K2PbIn2O6 [C2/m] | phonons at Γ and the response to a field (r2SCAN) | static permittivity, as AMSET was given it 9.1 | polar phonon's effective energy 54 meV
chalcopyrite GaAgSe2 | phonons at Γ and the response to a field (r2SCAN) | static permittivity, as AMSET was given it 10.6 | polar phonon's effective energy 25 meV
Be3ZnTe4 [I-42m], temperature: 600, bands: hse06, carriers: electrons, doping: 19 | phonons at Γ and the response to a field (r2SCAN+rVV10) | static permittivity, as AMSET was given it 8.8 | polar phonon's effective energy 40 meV
ZnInAsS [R3m], temperature: 600, bands: hse06, carriers: holes, doping: 19 | phonons at Γ and the response to a field (r2SCAN) | static permittivity, as AMSET was given it 12.7 | polar phonon's effective energy 32 meV
ordered Ta0.5Nb0.5O2 [C2/m] | phonons at Γ and the response to a field (r2SCAN) | static permittivity, as AMSET was given it 15.3 | polar phonon's effective energy 68 meV
tetragonal TiPbO3 | phonons at Γ and the response to a field (r2SCAN+U) | static permittivity, as AMSET was given it 39.2 | polar phonon's effective energy 63 meV
tetragonal SiS2 [I-42d] | phonons at Γ and the response to a field (r2SCAN) | static permittivity, as AMSET was given it 7.1 | polar phonon's effective energy 53 meV
In4BaSe7 [Pmn2_1] | phonons at Γ and the response to a field (r2SCAN+rVV10) | static permittivity, as AMSET was given it 14.9 | polar phonon's effective energy 14 meV
Ba3SbBO3 [P6_3/mmc] | phonons at Γ and the response to a field (r2SCAN+rVV10) | static permittivity, as AMSET was given it 12.6 | polar phonon's effective energy 29 meV
BeGeAs2 [I-42d] | phonons at Γ and the response to a field (r2SCAN+rVV10) | static permittivity, as AMSET was given it 12.1 | polar phonon's effective energy 34 meV
AlInAg2Se4 [I-4] | phonons at Γ and the response to a field (r2SCAN+rVV10) | static permittivity, as AMSET was given it 9.6 | polar phonon's effective energy 24 meV
GaLiSe2 [I-42d] | phonons at Γ and the response to a field (r2SCAN+rVV10) | static permittivity, as AMSET was given it 8.0 | polar phonon's effective energy 35 meV